Simulation summary

amorphous Ga-Zn mixed oxide with a molar Ga-to-Zn ratio of 2:1, Zn atom (bonded to 4 O; 2.79 Å from the defect) at interstitial H (charge -1; as a hydroxyl; nearest metals Zn at 2.4 Å, Zn at 2.5 Å, Zn at 2.6 Å, Zn at 2.8 Å and Ga at 2.8 Å) by HSE06 on r2SCAN geometries (remark: such values missed their lab check; a learned potential made the glass; metals trap two of the electrons, and in HSE06 such forms are almost never as stable as charge +1; includes a lasting rearrangement of the glass) → ⁶⁷Zn NQCC (C_Q) 12.2 MHz
bare Si(100), with buckled dimers (p(2×2)), O atom (bonded to C, and to Si of the surface) of intact adsorbed hexafluoroacetylacetone (enol), coverage 0.85 per nm² by PBEsol ΔSCF on r2SCAN+rVV10 geometries (remark: not checked against measurements) → core-level O 1s binding-energy shift (relative to O bonded to C in gaseous Hhfac) -1.48 eV
Ge(100)-(2×1) with the dangling bond of each dimer atom saturated by H, band of the C-H stretch of CH2 bonded to C and N (the higher in wavenumber of 2 such; one mode per cell) at the reacting site after the step Ge-H* + Hf(NEtMe)4 → Ge-Hf(NEtMe)3* + HNEtMe, supercell cross-section 1.3 nm² by DFT (PBEsol) (remark: the product may have lower forms) → average interatomic distance in the bonds that stretch 1.106 angstrom
monoclinic ZrO₂(-111), hydroxylated (4.5 bridging OH per nm²), reaction MoCl5 → MoCl4* + Cl* at a full inhibitor layer of acetylacetone (enol) (bound by Hacac + OH* → C5H7O2* + H2O; 3.0 per nm²), less one molecule per cell,, simulation cell cross-section 1.33 nm² by rev-vdW-DF2//r2SCAN+rVV10 (remark: not checked against measurements; an unconfirmed saddle; the reference layer relaxed to a lower form) → ΔE‡ relative to the separated reactants -1.24 eV, transition-state destabilization by the inhibitor (positive if raised), inhibited minus uninhibited surface at their respective best sites 1.24 eV
oxidation by aqueous peracetic acid (PAA) of the Si-H bond in silicon modeled as a Si(SiH₃)₂(OH)-H cluster, 1 M etchant, +3 explicit H2O, multi-step oxidation by ωB97M-V/C-PCM//B3LYP-D4 (remark: this method missed its lab check) → G(reactant complex) − G(separated reactants) at 25 °C 21.5 kJ/mol, Gibbs free energy of the first transition state (Si-O bond formation) relative to the separated reactants at 25 °C 86.2 kJ/mol, G_rel of the 1st intermediate (adduct, T = 25 °C, referenced to separated reactants) 77.4 kJ/mol, ΔG‡ of TS2 (2 H transfers) measured from the separated reactants at 25 °C 79.9 kJ/mol, ΔG(IM2) relative to isolated reactants (adduct, T = 25 °C) 28.8 kJ/mol, Gibbs energy of the third transition state relative to the separated reactants (H-O forms, Si-H breaks, O-O breaks and 3 H transfers, 25 °C) 106.1 kJ/mol
gas-phase dissociative ionization e⁻ + TiF4(SMe2) → TiF4 + Me2S⁺ + 2 e⁻ by B2GP-PLYP-D3(BJ)//ωB97X-D3(BJ) (remark: not checked against measurements) → reaction threshold energy from thermochemistry at 0 K 9.11 eV
3C-SiC in F-43m, Ti on Si's site, neutral, 1e20 defects/cm³ by PBEsol (partly with r2SCAN force constants) + T-matrix and Boltzmann transport (remark: the same calculation in r2SCAN missed its lab check; from a small supercell, whose images affect the defect strongly) → average inverse phonon lifetime due to defects at 2 THz 0.21 ns⁻¹, average inverse phonon lifetime due to defects at 3 THz 1.2 ns⁻¹, average inverse phonon lifetime due to defects at 4 THz 5.3 ns⁻¹, average inverse phonon lifetime due to defects at 6 THz 120 ns⁻¹, average inverse phonon lifetime due to defects at 8 THz 120 ns⁻¹, average inverse phonon lifetime due to defects at 12 THz 51 ns⁻¹
gas-phase dissociative electron attachment e⁻ + TaMeCl → TaMe⁻ + Cl by ωB97M-V//ωB97X-D3(BJ) (remark: not checked against measurements; a ground state's spin is unsure) → reaction threshold energy from thermochemistry at 0 K 4.20 eV